First-principles data

formula & symmetry & system & theory & remark & result \\
\hline
Nb₃AgHg intermetallic & Fmm2, orthorhombic & - & DFT (r2SCAN) & - & bulk modulus B_0 144 GPa \\
Cd7HgSe7Te & P3m1 & Ga substituting for Cd (site 4 of 7), 4.76% Ga & hybrid DFT (HSE06) & - & calculated largest energy gap near the Fermi level 0.506 eV; calculated E_LUMO − E_HOMO 0.000 eV \\
LaAuGa₅ intermetallic & P4/mmm, tetragonal & neutral La_{Ga} defect (12-fold site), 28-atom cell, from the pure elements & hybrid DFT (HSE06) & doubtful: it includes the strain energy of another functional's geometry & E_f -1.71 eV \\
nickel niobium oxide (NiNbO₄) & I4₁md, tetragonal & - & hybrid DFT (HSE06) & - & net magnetization 0.17 μB per atom \\
titanium tin selenide (Ti₂Sn₃Se₁₀) & P-1, triclinic & Te_{Se} defect (site 2 of 5), 1 in 20 & r2SCAN+D3(BJ) & - & substitution energy 0.52 eV \\
magnesium cadmium zinc sulfide (MgCd₂ZnS₄) & R3m, rhombohedral & - & HISS & - & calculated E_g 3.04 eV \\
Ba₂Ca₂Sn₂As₃P & Cm, monoclinic & - & MACE-MPA-0 (machine-learned potential) & - & ΔH_f -0.85 eV per atom \\
TaMoRuCoRh₄ & Amm2, orthorhombic & - & MACE-MPA-0 (machine-learned potential) & - & average volume per atom 14.2 Å³/atom \\
SrMg2Pt & R3m & In substituting for Mg (site 2 of 2), 25% In & DFT (PBEsol) & - & average DOS within approximately ±0.4 eV of the Fermi level 0.540 states/eV per atom \\
V4WRu & P4/mmm & (101) surface, 11.3 Å film & vdW-DF3-opt1 & - & average DOS within approximately ±0.2 eV of the Fermi level 0.879 states/eV per atom \\
Pt₃Ni₄ intermetallic & Immm, orthorhombic & (010)-oriented surface, 8.9 Å film & WC & - & workfunction 4.87 eV \\
InGa₄As₃Sb₂(11-20) & R3m, rhombohedral & 4.2 Å film & DFT (r2SCAN) & - & mean nearest-neighbour distance 2.482 angstrom; film thickness t from the outermost nuclear positions 2.882 angstrom; shortest interatomic distance d_min 2.393 angstrom \\
ZnAlGaSiAs₄ & I-4, tetragonal & - & hybrid DFT (HSE06) & - & ΔH_f -0.41 eV per atom \\
Ti5Zn4Al & P4/mmm & (110) surface, 7.9 Å film & DFT (r2SCAN) & - & workfunction 3.88 eV \\
Nb₆WIr intermetallic & Amm2, orthorhombic & Sn_{Nb} defect (site 2 of 4), 4.17% Sn & HISS & - & average DOS within approximately ±0.4 eV of the Fermi level 0.458 states/eV per atom \\
CdZn₃S₂Te₂(11-20) & P3m1, trigonal & 4.1 Å film & hybrid DFT (HSE06) & - & calculated min. direct gap 3.387 eV \\